DFT results

Task: estimate the HSE12s result for CaScMg4Cu4 (space group P-1) (remark: doubtful: the cell and its end members may not have kept one structure).
Answer: ΔE_mix vs. C2/m CaMg₂Cu₂ and C2/m ScMg₂Cu₂ 32.35 meV atom⁻¹